DFT results

HSE06 with spin-orbit coupling where it matters, at 300 K predicts that Bi₂Zr₄O₁₁ (space group C2/c) has a HSE06 electron DOS mass of 1.08 m_e.
evGW0 predicts that Sr₈Cr₇O₂₈(SO₄) (space group P1) has a theoretical band-gap energy of 5.97 eV.
DFT (r2SCAN) gives the (210) surface of Ta3Sn (space group Pm-3n) a surface energy γ of 2.24 J/m².
r2SCAN+U predicts that YMoO₃ (space group Pnma) has a formation energy of -2.96 eV atom⁻¹.
DFT (r2SCAN) gives the carbon interstitial in Ni₆SiB₂ (space group Immm) a C–host binding energy for a single guest atom of -2.16 eV, a V(host + one C atom) − V(host) of 7.6 Å^3 and a change in the cell's net magnetic moment due to a single carbon interstitial of 0.00 μ_B.
DFT-PBEsol predicts that the (112) surface of Zr4TaAl3 (space group I4/mcm) has a surface energy γ of 2.10 J/m².
DFT (r2SCAN) predicts that a Pt₂Se₃(0001) slab (space group R3̄m) (slab: large) has an E_ads of OCH₃ (r2SCAN) of 1.71 eV.
DFT (LDA) predicts that ScWSi (space group P-62m) has an atomic volume of 15.9 A^3/atom.